Calculated properties

## InGaAl2Sb4 [Pm, no. 6], -1.5% axial strain in the [001] direction
PBEsol results
computed smallest direct gap: 0.196 eV

## α-Hg2MoO4 [C2/c], +0.8% uniaxial strain along [001]
HSE06@PBE results
computed smallest direct gap: 2.675 eV